Simulation summary

We ran r2SCAN+D3(BJ) on Nb$_4$Se$_7$S (space group R3m) (remark: doubtful: the cell and its end members may not have kept one structure) and found that its mixing energy relative to NbSe$_2$ and NbS$_2$ in the R3m structure is -5.748 meV/atom.